| formula | system | method | remark | log10 of the relative uptake rate on Ru(0001) versus HfO₂ at 150 °C | log10 of the relative uptake rate on Ru(0001) versus HfO₂ at 250 °C | log10 of the relative uptake rate on Ru(0001) versus HfO₂ at 350 °C |
|---|---|---|---|---|---|---|
| bare ruthenium(0001) versus amorphous HfO₂, OH coverage 6.7 nm⁻² | initial uptake of tetrakis(dimethylamido)hafnium after the inhibitor N,N-dimethylaniline (100 Pa; a layer with a one-molecule gap in each cell wherever it stays), precursor pressure at the surface 10 Pa | transition-state theory on r²SCAN+rVV10 (no better than guessing on published processes) | this method missed its lab check on sticking probabilities; first steps on ideal surfaces, not a film's selectivity; one patch of a glass that a learned potential made; this approach missed its lab check on selectivity; uptake on Ru(0001) may be too high | 0.0 | 0.0 | 0.0 |